{"formula": "IGZO", "sg": "R3m", "case": "tungsten substitutional on gallium, ordered model, charge +3", "xc": "PBEsol", "remark": "its small supercell probably lowers the symmetry", "on-site force constant of W (softest direction) [eV/Å²]": 39.0, "on-site force constant of W (intermediate direction) [eV/Å²]": 54.2, "on-site force constant of W (stiffest direction) [eV/Å²]": 54.2}